| crystal | symmetry | functional | result |
|---|---|---|---|
| HfAgSi | #187 | r2SCAN meta-GGA | R(450 nm) 49 %; R(550 nm) 50 %; R(633 nm) 53 %; R(650 nm) 53 % |
| Ni6Ge2As | P-62m | r2SCAN meta-GGA | n(As 4s) per atom summed over filled states 1.6; occupied As 4s band center relative to the Fermi level -13.41 eV; n(As 4p) per atom summed over filled states 3.8; occupied As 4p band center relative to the Fermi level -6.00 eV |